Calculated properties

LDA predicts that Mg2Cd2Sn2Se5S (Cm) (remark: doubtful: it includes the strain energy of another functional's geometry) has an energy of mixing from MgCdSnS3 and MgCdSnSe3 in the P3m1 structure of 2.880 meV/atom.